{"compound": "the gas-phase reaction Mo(NtBu)2Me2 → Mo(NtBu)2Me + Me", "method": "a collision-limit estimate on PBE0-D3(BJ)", "remark": "not checked against measurements", "log10 of an upper bound on the high-pressure rate constant in s⁻¹ at 200 °C": -13.0, "log10 of an upper bound on the high-pressure rate constant in s⁻¹ at 300 °C": -7.5, "log10 of an upper bound on the high-pressure rate constant in s⁻¹ at 400 °C": -3.6}
{"compound": "the gas-phase reaction BiMe2(OiPr) → BiMe2 + OiPr", "method": "a collision-limit estimate on ωB97M-V//PBE0-D3(BJ)", "remark": "not checked against measurements", "log10 of an upper bound on the high-pressure rate constant in s⁻¹ at 200 °C": -8.9, "log10 of an upper bound on the high-pressure rate constant in s⁻¹ at 300 °C": -4.0, "log10 of an upper bound on the high-pressure rate constant in s⁻¹ at 400 °C": -0.6}
{"compound": "gas-phase reaction W(CO)5(CNMe) → W(CO)5 + CNMe", "system": "CNMe: methyl isocyanide", "method": "a collision-limit estimate on CCSD(T)//PBE0-D3(BJ)", "remark": "not checked against measurements", "log10 of an upper bound on the high-pressure rate constant in s⁻¹ at 200 °C": -4.5, "log10 of an upper bound on the high-pressure rate constant in s⁻¹ at 300 °C": -0.5, "log10 of an upper bound on the high-pressure rate constant in s⁻¹ at 400 °C": 2.3}
{"compound": "the gas-phase reaction IrCl(CO)2 → IrCl(CO) + CO", "method": "a collision-limit estimate on r²SCAN-D4//PBE0-D3(BJ)", "remark": "not checked against measurements; spin-orbit coupling is treated only roughly", "log10 of an upper bound on the high-pressure rate constant in s⁻¹ at 200 °C": -14.0, "log10 of an upper bound on the high-pressure rate constant in s⁻¹ at 300 °C": -8.5, "log10 of an upper bound on the high-pressure rate constant in s⁻¹ at 400 °C": -4.6}
{"compound": "the gas-phase reaction Si(NH2)4 → Si(NH2)3 + NH2", "method": "a collision-limit estimate on CCSD(T)//PBE0-D3(BJ)", "remark": "not checked against measurements", "log10 of an upper bound on the high-pressure rate constant in s⁻¹ at 200 °C": -32.6, "log10 of an upper bound on the high-pressure rate constant in s⁻¹ at 300 °C": -23.5, "log10 of an upper bound on the high-pressure rate constant in s⁻¹ at 400 °C": -17.1}
{"compound": "gas-phase reaction [InCl2(NEtMe)]2 → 2 InCl2(NEtMe)", "method": "a collision-limit estimate on PBE0-D3(BJ)", "remark": "not checked against measurements", "log10 of an upper bound on the high-pressure rate constant in s⁻¹ at 200 °C": -5.7, "log10 of an upper bound on the high-pressure rate constant in s⁻¹ at 300 °C": -1.1, "log10 of an upper bound on the high-pressure rate constant in s⁻¹ at 400 °C": 2.1}
{"compound": "gas-phase reaction ZnCl(NMe2) → Zn(NMe2) + Cl", "method": "a collision-limit estimate on CCSD(T)//PBE0-D3(BJ)", "remark": "not checked against measurements", "log10 of an upper bound on the high-pressure rate constant in s⁻¹ at 200 °C": -32.6, "log10 of an upper bound on the high-pressure rate constant in s⁻¹ at 300 °C": -23.9, "log10 of an upper bound on the high-pressure rate constant in s⁻¹ at 400 °C": -17.8}
{"compound": "gas-phase reaction HfCl3I → HfCl3 + I", "method": "a collision-limit estimate on ωB97M-V//PBE0-D3(BJ)", "remark": "not checked against measurements", "log10 of an upper bound on the high-pressure rate constant in s⁻¹ at 200 °C": -20.8, "log10 of an upper bound on the high-pressure rate constant in s⁻¹ at 300 °C": -14.3, "log10 of an upper bound on the high-pressure rate constant in s⁻¹ at 400 °C": -9.8}
{"compound": "the gas-phase reaction Si(OMe)3(SMe) → Si(OMe)3 + SMe", "method": "a collision-limit estimate on ωB97M-V//PBE0-D3(BJ)", "remark": "not checked against measurements", "log10 of an upper bound on the high-pressure rate constant in s⁻¹ at 200 °C": -24.8, "log10 of an upper bound on the high-pressure rate constant in s⁻¹ at 300 °C": -17.2, "log10 of an upper bound on the high-pressure rate constant in s⁻¹ at 400 °C": -11.9}
{"compound": "the gas-phase reaction P(nPr)Cl2 → PCl2 + nPr", "method": "a collision-limit estimate on PBE0-D3(BJ)", "remark": "not checked against measurements", "log10 of an upper bound on the high-pressure rate constant in s⁻¹ at 200 °C": -10.7, "log10 of an upper bound on the high-pressure rate constant in s⁻¹ at 300 °C": -5.4, "log10 of an upper bound on the high-pressure rate constant in s⁻¹ at 400 °C": -1.6}
{"compound": "gas-phase reaction GaMe2(CH2Ph) → GaMe2 + CH2Ph", "method": "a collision-limit estimate on CCSD(T)//PBE0-D3(BJ)", "remark": "not checked against measurements", "log10 of an upper bound on the high-pressure rate constant in s⁻¹ at 200 °C": -11.0, "log10 of an upper bound on the high-pressure rate constant in s⁻¹ at 300 °C": -5.7, "log10 of an upper bound on the high-pressure rate constant in s⁻¹ at 400 °C": -1.9}
{"compound": "gas-phase reaction BH2(OSiMe3) → BH2 + OSiMe3", "method": "a collision-limit estimate on r²SCAN-D4//PBE0-D3(BJ)", "remark": "not checked against measurements", "log10 of an upper bound on the high-pressure rate constant in s⁻¹ at 200 °C": -48.3, "log10 of an upper bound on the high-pressure rate constant in s⁻¹ at 300 °C": -36.6, "log10 of an upper bound on the high-pressure rate constant in s⁻¹ at 400 °C": -28.4}
{"compound": "gas-phase reaction Sc(OEt)3 → Sc(OEt)2 + OEt", "method": "a collision-limit estimate on CCSD(T)//PBE0-D3(BJ)", "remark": "not checked against measurements", "log10 of an upper bound on the high-pressure rate constant in s⁻¹ at 200 °C": -35.3, "log10 of an upper bound on the high-pressure rate constant in s⁻¹ at 300 °C": -25.9, "log10 of an upper bound on the high-pressure rate constant in s⁻¹ at 400 °C": -19.2}
{"compound": "the gas-phase reaction Ge(NMe2)3 → Ge(NMe2)2 + NMe2", "method": "a collision-limit estimate on ωB97M-V//PBE0-D3(BJ)", "remark": "not checked against measurements", "log10 of an upper bound on the high-pressure rate constant in s⁻¹ at 200 °C": 8.5, "log10 of an upper bound on the high-pressure rate constant in s⁻¹ at 300 °C": 10.4, "log10 of an upper bound on the high-pressure rate constant in s⁻¹ at 400 °C": 11.7}
{"compound": "gas-phase reaction TeHMe → TeH + Me", "method": "a collision-limit estimate on CCSD(T)//PBE0-D3(BJ)", "remark": "not checked against measurements; spin-orbit coupling is treated only roughly", "log10 of an upper bound on the high-pressure rate constant in s⁻¹ at 200 °C": -7.4, "log10 of an upper bound on the high-pressure rate constant in s⁻¹ at 300 °C": -3.2, "log10 of an upper bound on the high-pressure rate constant in s⁻¹ at 400 °C": -0.3}
{"compound": "gas-phase reaction YCp2Br → YCp2 + Br", "method": "a collision-limit estimate on r²SCAN-D4//PBE0-D3(BJ)", "remark": "not checked against measurements", "log10 of an upper bound on the high-pressure rate constant in s⁻¹ at 200 °C": -34.5, "log10 of an upper bound on the high-pressure rate constant in s⁻¹ at 300 °C": -25.4, "log10 of an upper bound on the high-pressure rate constant in s⁻¹ at 400 °C": -18.9}